Calculated properties

silicon (111) surface, initially bare with a (2×2) adatom and rest-atom structure, with 3.9 × 10¹⁴ F atoms/cm² adsorbed, 1.53 nm² supercell by r2SCAN+rVV10 (remark: this method missed its lab check on level shifts) -> highest occupied energy level in the top half of the slab with respect to vacuum -5.83 eV, LUMO level of the upper half of the slab relative to vacuum -4.88 eV